{"compound": "ordered Ta0.5Nb0.5MoC", "space_group": "P3m1, #156", "system": "tungsten substituting for tantalum (W_Ta), substitution level 1/4", "method": "PBEsol", "density of states within about 0.4 eV of the Fermi level [states/eV per atom]": 0.388}
{"compound": "Ti2W5", "space_group": "R-3m", "method": "HSE06", "density of states within about 0.4 eV of the Fermi level [states/eV per atom]": 0.672, "shear modulus (Hill average) [GPa]": 91.35, "Young's modulus (Hill average) [GPa]": 245.0, "elastic constant C11 [GPa]": 368.8, "elastic constant C12 [GPa]": 212.2, "elastic constant C13 [GPa]": 179.7}
{"compound": "HfScTe4", "space_group": "P2/m, #10", "method": "r²SCAN+D3(BJ)", "density of states within about 0.4 eV of the Fermi level [states/eV per atom]": 0.370}
{"compound": "ordered Ta1.5Nb1.5Co2Cu", "space_group": "I4/mmm, #139", "method": "PBEsol", "density of states within about 0.4 eV of the Fermi level [states/eV per atom]": 1.016, "highest zone-centre vibration of the computed cell [cm⁻¹]": 249.4, "energy of mixing from Ta3Co2Cu and Nb3Co2Cu in the P4/mmm structure [meV/atom]": 1.059}
{"compound": "monoclinic Nb6C5", "space_group": "C2/m", "system": "In substituting for Nb (site 1 of 2), 1 in 18", "method": "PBEsol", "density of states within about 0.4 eV of the Fermi level [states/eV per atom]": 0.323}
{"compound": "Ca6GaAu7", "space_group": "R3", "system": "close pair", "method": "PBEsol", "density of states within about 0.4 eV of the Fermi level [states/eV per atom]": 0.458}
{"compound": "HfTaNi6", "space_group": "P-6m2", "system": "Pt substituting for Ni (site 1 of 2), 1 in 18", "method": "HISS", "density of states within about 0.4 eV of the Fermi level [states/eV per atom]": 0.253}
{"compound": "Al5PdY", "space_group": "P4/mmm, #123", "system": "neutral nitrogen at an interstitial site (N_i), cell size N_atoms = 28", "method": "optB86b-vdW", "density of states within about 0.4 eV of the Fermi level [states/eV per atom]": 0.297}